Calculated properties

| Formula | Space group | Case | Method | Surface energy γ [J/m2] |
|---|---|---|---|---|
| iridium trioxide (IrO$_{3}$) | R$\bar{3}$c, No. 167 | (21$\bar{3}$1) slab | DFT-r2SCAN | 0.90 |
| InGaTe | I4$_{1}$md, No. 109 | (110) slab | DFT-r2SCAN | 0.38 |
| Ti$_{2}$AlN | P6$_{3}$/mmc, No. 194 | (10$\bar{1}$0) slab | r2SCAN+rVV10 | 2.11 |
| perovskite-type ScRh$_{3}$B | - | (221) slab | r2SCAN+rVV10 | 2.73 |
| Sc$_{5}$CN$_{4}$ | I4/m, No. 87 | (310) slab | DFT-r2SCAN | 1.34 |
| Zr$_{8}$C$_{4}$O$_{3}$ | R$\bar{3}$m, No. 166 | (01$\bar{1}$2) slab | DFT (LDA) | 1.91 |
| BaGa$_{2}$As$_{2}$ | P2$_{1}$/c, No. 14 | (121) slab | DFT-r2SCAN | 0.44 |
| antiperovskite Ti3TlN | - | (110) slab | DFT-r2SCAN | 1.85 |